Calculated properties

With ωB97M-V/SMD//B3LYP-D4, we obtain for the fourth transition state in the aqueous cleavage of the Ge-Sn bond of GeF3-SnH3 (a cluster model of GeSn) by OH⁻ (3 further explicit waters, etchant at 1 mol/L, associative path; at this point: H transfer) a q_IAO(central Ge) of 1.86 e and a net atomic charge of the leaving Sn from IAO population analysis of 0.11 e.